Computed values

With PBEsol + spin-orbit coupling + Landauer transport, we obtain for the fcc Cu(111) / B20 PtAl(001) junction (listed from the bottom up, matched at 17:4 surface cells, strained by up to 1.9%, each crystal's close-packed rows turned from the last one's by 6°) (remark: the same calculation in r2SCAN missed its lab check on sharp joins of pure metals; an idealized interface; sensitive to the cell, as the crystal has few channels) a RA product of 7.03 fΩ m², an electron reflection coefficient R (mean), bottom Cu side incidence of 91.1 %, a mean electron reflection probability for incidence from the upper PtAl of 47.8 % and a conductance per area from the Landauer formula of 0.09878 ×10¹⁵ S/m².

Calculations on the bond scission of adsorbed SiHOCH(CH3)2 that gives CH3CH(CH3)O* and SiH* on Si-terminated C54-type TiSi2(111) with rev-vdW-DF2 (remark: not checked against measurements) yield an energy of reaction with all species adsorbed separately of 0.14 eV.

With CCSD(T)//ωB97X-D3(BJ), we obtain for the gas-phase electron-impact dissociative ionization WCl3Br + e⁻ → Cl⁺ + WCl2Br + 2e⁻ (remark: not checked against measurements) a thermochemical reaction threshold ΔE(0 K) of 16.66 eV.

Calculations on the aqueous cleavage of the Si-H bond of Si(OSiH3)(SiH3)(OH)-H (a cluster model of silicon with oxygen) by OH⁻ (3 further explicit waters, etchant at 1 mol/L, associative path) with LC-ωPBE-D3(BJ)/SMD//B3LYP-D4 (remark: this method missed its lab check; in ωB97M-V/SMD it lies below a neighboring minimum, so is no barrier from that side) yield a TS3 free energy referenced to the free reactants (H transfer, 25 °C) of 15.9 kJ/mol.

With ωB97M-V//r2SCAN+rVV10, we obtain for B2H6/Cl/Si0.5Ge0.5(100)-(2×1) with 1 ML Cl, i.e. one Cl per surface dimer atom (coverage 0.82 per nm², intact) (remark: not checked against measurements; one random arrangement of the alloy) an adsorption energy E_ads (negative = exothermic) of -0.21 eV.

With rev-vdW-DF2//r2SCAN+rVV10, we obtain for the reaction SiMe3(NMe2) → SiMe3* + NMe2* (dissociative adsorption) on bare bixbyite In2O3(111) (1.78 nm² cell) (remark: not checked against measurements) an adsorption energy of the reactant before it reacts (negative values mean binding) of -1.12 eV, an overall reaction energy, from the separated reactants to the product of -1.77 eV and a reaction energy relative to the separated reactants, product at the best site found of -1.99 eV.

With HSE06 on r2SCAN geometries, we obtain for an In atom (bonded to 5 O at 2.08 to 2.15 Å) in amorphous In-Ga-Zn oxide (In:Ga:Zn = 5:1:6) (defect-free, quenched sample 1) (remark: such values missed their lab check, which had only other elements; a learned potential made the glass) a ¹¹⁵In NQCC (C_Q) of 268 MHz.

Calculations on P solute at the (20-21)[1-210] symmetrical tilt grain boundary in hcp Ru (substituting on the most compressed Ru site, one solute atom per 0.72 nm²) with r2SCAN (remark: this method missed its lab check) yield a solute segregation energy, referenced to a substitutional site in bulk Ru (negative values favour segregation) of -0.27 eV.

With r2SCAN ΔSCF on HSE06 geometries, we obtain for an O atom (bonded to 3 Hf at 1.95 to 2.23 Å; 0.1 Å into the amorphous SiO2 from the SiO2/HfO2 interface nearest the channel's lower face) in a stack of HfO2/SiO2/Si(001) (remark: atoms' shifts narrowly missed their lab check; one small model of the interface) an O 1s core-level shift relative to the mean binding energy inside the amorphous SiO2 on the channel's top face of -1.13 eV.

With r2SCAN+rVV10, we obtain for the reaction OH* + iPrOH → OiPr* + H2O (iPrOH = isopropanol) on amorphous SiO2 surface with an OH density of 4.1 nm⁻² (1.45 nm² cell) (remark: not checked against measurements; one patch of a glass that a learned potential made; the gaseous product is hardly bound there; the slab has a lower form) a reaction energy with the products still adsorbed, referenced to the separated reactants of -0.19 eV.

With r2SCAN+rVV10, we obtain for the 180° domain wall on (010) in polar orthorhombic (Pca21) HfO2 (with the tetragonal pattern reversed and the polar layers in register, which is locally Pbca, at -1% biaxial strain across the polar axis) (remark: not checked against measurements) a theoretical energy gap (of a single domain, on the supercell's k-mesh) of 4.99 eV, a theoretical energy gap (with the walls, on the supercell's k-mesh) of 4.91 eV, a valence band edge relative to the single-domain value of -0.01 eV and a conduction-band edge shift relative to a single domain of -0.09 eV.

Calculations on O vacancy near the amorphous Al2O3/amorphous InGaZnO4 interface (2.0 Å into the amorphous Al2O3 from interface 2, total charge 0, reaction: the O vacancy + H2 → 2 H on its cations) with RPBE (remark: one path at one site in one model; may include a change elsewhere in the stack; not checked against measurements) yield a final-state energy on the reaction path, measured from the unreacted neutral site and isolated H2 of 0.28 eV.

Calculations on a Si dangling bond (backed by three Si) (charge 0; spin moment 1 μB; 0.7 Å into the Si from the Si/SiO2 interface at the channel's lower face; nearest its centre are Si at 0.0 Å, Si at 2.3 Å and Si at 2.3 Å) in a stack of Hf0.5Zr0.5O2/SiO2 on Si(001) with PBEsol on HSE06 geometries (remark: atoms' shifts narrowly missed their lab check; one small model of the interface) yield an initial-state contribution to the defect-induced O 1s binding-energy shift of an atom 3.7 Å from the defect's center of -0.01 eV, an initial-state contribution to the defect-induced Si 2p binding-energy shift of an atom 3.7 Å from the defect's center of -0.02 eV, a mean initial-state Si 2p core-level shift (CLS) in binding energy due to the defect for 3 atoms at 3.8 Å from its centre of -0.04 eV and a mean initial-state Si 2p core-level shift (CLS) in binding energy due to the defect for 2 atoms at 4.0 Å from its centre of -0.02 eV.

Calculations on a pair of neutral Co and Os atoms in vacuum (lowest electronic state found, spin-unrestricted) with scalar-relativistic r2SCAN yield a net number of unpaired electrons at 0.35 Å of 1, a net number of unpaired electrons at 0.4 Å of 1, a net number of unpaired electrons at 0.45 Å of 3, a net number of unpaired electrons at 0.5 Å of 3, a net number of unpaired electrons at 0.6 Å of 3 and a net number of unpaired electrons at 0.7 Å of 3.

With HSE06 on r2SCAN geometries, we obtain for an O atom (bonded to 2 In and 1 Ga; 3.68 Å from the defect) at interstitial H (charge -1; as H on metal; nearest metals In at 1.8 Å, Ga at 2.6 Å, Zn at 2.7 Å, Zn at 2.7 Å and In at 2.7 Å) in amorphous In-Ga-Zn oxide (In:Ga:Zn = 2:1:1) (remark: such values missed their lab check; a learned potential made the glass; usually not the lowest form at this charge; includes a lasting rearrangement of the glass) a nuclear quadrupole coupling constant C_Q of ¹⁷O of 5.26 MHz.

Calculations on the reaction NH3(g) → NH2* + H* (dissociative adsorption) at two bonded surface atoms (bare Ge and bare Ge) on otherwise H-terminated Ge(110) (1.36 nm² cell) with r2SCAN+rVV10 (remark: this method missed its lab check on barriers) yield a transition-state energy relative to the adsorbed state of 1.49 eV, an apparent activation energy (TS relative to the separated reactants) of 0.29 eV and a reverse activation energy of 1.49 eV.

With rev-vdW-DF2//r2SCAN+rVV10, we obtain for the reaction As4(g) → As4* (adsorption of a growth species) on adsorbate-free InP(001) in the 2×4 mixed-dimer structure (2.77 nm² cell) (remark: not checked against measurements) an adsorption energy E_ads (negative if bound) of -0.88 eV.

Calculations on Ir in place of one Ru atom 4.3 Å below the Al-terminated RuAl(100) surface with rev-vdW-DF2 (remark: this method missed its lab check on pure metals; run without spin, though it may be magnetic) yield a substitutional formation energy E_form (Ir supplied by solid iridium, Ru removed to solid ruthenium) of -0.86 eV.

With transition-state theory on HSE06-D3(BJ)//r2SCAN+rVV10, we obtain for the etch step *Al + *OH + HF(g) + NH3(g) → *Al-F + H2O(g) + NH3(g) (HF turning OH into H2O, with NH3 as the proton's relay) on hydroxylated α-Al2O3(0001) slab bearing 15.3 bridge-bonded OH per nm² (1.37 nm² cell) (remark: not checked against measurements; a lower path may exist; a surface atom is also pulled from its site; the products lie above the transition state) a log10 k_ads→TS (s⁻¹) at 25 °C, adsorbed state as reactant of -18.6, a log10 k_ads→TS (s⁻¹) at 250 °C, adsorbed state as reactant of -5.7 and a log10 k_ads→TS (s⁻¹) at 600 °C, adsorbed state as reactant of 1.1.

Calculations on an H atom (neighbours Ga at 1.63 Å (which has 3 O), Zn at 1.76 Å (3 O); nearest O at 2.65 and 2.70 Å) at an O vacancy holding one H (charge -1; as H on metal; the missing O was bonded to 1 In, 1 Ga and 1 Zn; nearest metals Zn at 1.6 Å, Ga at 2.1 Å, In at 2.7 Å, In at 3.6 Å and In at 3.7 Å) in amorphous InGaZnO4 of low density (5.24 g/cm³) with r2SCAN (remark: such values missed their lab check, which had only other elements; a learned potential made the glass; metals trap two of the electrons, and in HSE06 such forms are almost never as stable as charge +1; includes a lasting rearrangement of the glass) yield a quadrupolar coupling C_Q(²H) of 0.094 MHz and a η (EFG) of 0.03.

Calculations on the gas-phase reaction Rh(Me-amd)(C2H4)2 → Rh(C2H4)2 + Me-amd (Me-amd: N,N'-dimethylacetamidinato) with PBE0-D3(BJ) yield a Rh-N bond length to the leaving ligand in the reactant of 2.068 Å, a cumulative Wiberg-Mayer bond order of the leaving ligand to the remaining fragment of 0.83, an atoms-in-molecules (AIM) charge on the leaving ligand in the reactant of -0.43 e and a vertical bond dissociation energy, electronic energy only of 402 kJ/mol.

With r2SCAN, we obtain for a Ga atom (bonded to 5 O; 3.48 Å from the defect) at an O vacancy holding one H (charge +1; as H on metal; the missing O was bonded to 2 In and 2 Ga; nearest metals In at 2.2 Å, Ga at 2.4 Å, Ga at 2.4 Å, In at 2.8 Å and Ga at 3.4 Å) in a-In-Ga-O (cation ratio In:Ga = 1:1) (remark: not checked against measurements; a learned potential made the glass; without the cell's charged background, about 0.2 eV higher per unit of positive charge; with the core hole its sign may differ) a ΔE_B(Ga 1s, initial state) with respect to the pristine-film Ga average of -0.11 eV and an initial-state chemical shift of the Ga 1s XPS binding energy from the same atom's defect-free value of -0.12 eV.

Calculations on a pair of neutral Na and S atoms in vacuum (lowest electronic state found, head-on collision, by centre-of-mass energy) with scalar-relativistic PBE0 (remark: not checked against measurements) yield a minimum interatomic separation R_min in a collision at 1 eV of 1.743 Å, a minimum interatomic separation R_min in a collision at 3 eV of 1.623 Å, a minimum interatomic separation R_min in a collision at 10 eV of 1.384 Å, a minimum interatomic separation R_min in a collision at 30 eV of 1.084 Å, a minimum interatomic separation R_min in a collision at 100 eV of 0.798 Å and a minimum interatomic separation R_min in a collision at 300 eV of 0.590 Å.

With rev-vdW-DF2, we obtain for the CO adsorbate on a Ni/Si-terminated NiSi(010) slab (bulk axes b < a < c) a d(C_ads–Ni_surf), shortest of 1.80 Å and a length of the C–O bond in the adsorbed state of 1.15 Å.

With r2SCAN-D4//ωB97X-D3(BJ), we obtain for MoCl4 → MoCl3 + Cl (gas phase) (remark: not checked against measurements) an energy required to break the bond at T = 0 K of 3.65 eV.

With PBEsol, we obtain for the band of the N-H stretch of weakly hydrogen-bonded NH bonded to three Al (6 modes per cell) on AlN(10-10), with one NH2 on each top Al and one H on each top N (0.9 nm² cell) (remark: not checked against measurements; rough, from few k-points) a total in-plane IR intensity per cell (both components added) of 1700 km/mol.

With ωB97M-V//r2SCAN+rVV10 with a CCSD(T) cluster correction, we obtain for the reaction SiH3* → SiH* + H2(g) (elimination from an adsorbed fragment; the group's H leaves with one of its own H atoms) at two bonded surface atoms (Si-SiH3 and Si-H) on otherwise H-terminated Si(110) (1.25 nm² cell) (remark: not checked against measurements; the saddle covers only part of the step) a ΔE‡ of 2.26 eV and an overall reaction barrier, maximum energy rise from any state to a subsequent state, including product desorption of 2.29 eV.

With ωB97X-D3(BJ), we obtain for the entrance-channel complex of the gas-phase TiF4 + N2H4 → Ti(NH2NH)F3 + HF protolysis (singlet) a titanium–fluorine distance for the bond that the reaction cleaves of 1.78 Å, a Mayer bond order of the Ti–F bond broken in the reaction of 0.88, a hydrogen–nitrogen distance for the bond that the reaction cleaves of 1.01 Å, a Mayer bond order of the H–N bond broken in the reaction of 0.98, a r(Ti–N) for the bond made in the reaction of 2.31 Å and a Mayer bond order for the titanium–nitrogen bond established in the course of the reaction of 0.39.

Calculations on the reaction [C2H3O2]* + Mo(MeCp)(CO)2(NO) → [C2H3O2]Mo(MeCp)(CO)(NO)* + CO (Mo(MeCp)(CO)2(NO) = dicarbonyl(methylcyclopentadienyl)(nitrosyl)molybdenum) at a full inhibitor layer of acetic acid (bound by AcOH → C2H3O2* + ½ H2; 7.4 per nm²) on bare tungsten(110) (1.48 nm² cell) with r2SCAN+rVV10 (remark: an unconfirmed saddle) yield a q_Bader of the reacting O atom at the transition state of -1.25 e, a q_Bader of the reacting Mo atom at the transition state of 1.63 e and a q_Bader of the reacting C atom at the transition state of 0.99 e.

Calculations on the bimolecular gas-phase abstraction step CH3 + MoO2F2 → CH3F + MoO2F with r2SCAN-D4//ωB97X-D3(BJ) (remark: the same calculation in ωB97M-V missed its lab check on activation energies; the saddle lies below the separated products) yield an enthalpic barrier at 298 K from infinitely separated reactants along the doublet reaction path of 85.6 kJ/mol.

With HSE06, we obtain for wurtzite Al0.75Sc0.25N with Y on 8.33% of the cation sites (stress-free, one quasi-random Al32Sc12Y4N48 cell) (remark: the same calculation in r2SCAN+rVV10 missed its lab check) a square of the thickness-mode electromechanical coupling factor k_t of 18.3 %.

With RPBE, we obtain for Nb on Ir's site next to a vacancy of Ir in fcc Ir (space group Fm-3m) (in the lowest form on its migration path) (remark: a rival form or path lies close; the same calculation in PBEsol missed its lab check) a relaxation volume ΔV_rel of -2.7 Å3.